Calculated properties

Within r²SCAN, δ-WN (space group P-6m2) is found to have a lattice parameter a of 2.854 Å, a c of 2.888 Å, a volumetric mass density of 16.13 g/cm3, a mean nearest-neighbour (NN) spacing of 2.191 Å, a minimum first-shell distance around W of 2.191 Å and a distance from W to its farthest first-shell neighbor of 2.191 Å. In experiments on it, a = 2.893, c = 2.826 Å (hexagonal, WC type (Bh), possibly oxygen-containing) and the density is 15940 kg/m³ (hexagonal).
Within r²SCAN, Sr2Mn2OSe2F2 (space group I4/mmm, #139) (spins ferromagnetic) is found to have an average volume per atom of 18 Å^3/atom.
Within GGA-PBEsol, LiSc2RuO6 (space group C2/m) is found to have an enthalpy of formation of -2.4 eV/atom.
Within r²SCAN, HfIr6Sn (space group P4/mmm, #123) is found to have an average volume per atom of 15 Å^3/atom.
SnTiSSe3 (space group Pm, #6) was studied in BEEF-vdW, where its DOS within ~0.2 eV of E_F equals 0.209 states/eV per atom.
Zr3Co2Cu3 (space group P-62m, #189) was studied in HSE, where its DOS within ~0.2 eV of E_F equals 0.541 states/eV per atom.
Within r²SCAN, Fe3In2B2 (space group Cmmm, #65) (spins alternating (001) planes) is found to have a DOS within ~0.4 eV of E_F of 0.453 states/eV per atom and a maximum site-projected spin moment of 2.409 Bohr magnetons.
Within MACE-MPA-0 (machine-learned potential), Pt2Ni3In4 (space group P3m1, #156) is found to have a shear modulus (VRH average) of 32.33 GPa, a polycrystalline Young's modulus (Hill) of 87.48 GPa, an elastic modulus C11 of 140.1 GPa, an elastic modulus C12 of 96.08 GPa, an elastic modulus C13 of 63.07 GPa and an elastic modulus C33 of 167.8 GPa.